Simulation summary

| formula | symmetry | method | remark | CBM effective mass [m0] |
|---|---|---|---|---|
| ScAlMgO4 | R3m | LAK | doubtful | 2.45 |
| monoclinic ordered GeS₀.₂₅Te₀.₅Se₀.₂₅ | Pm | DFT (LDA) | doubtful: the gap is so narrow that the bands may be inverted | 0.17 |